formula  case  method  distance between the tellurium and nitrogen atoms [angstrom]  distance between the tellurium and oxygen atoms [angstrom]  N–Te–O interatomic angle [degrees]
gaseous Te(NH2)(OtBu)⁺  doublet, cation of: amido(tert-butoxo)tellurium  ωB97X-D3(BJ)  1.925  1.877  92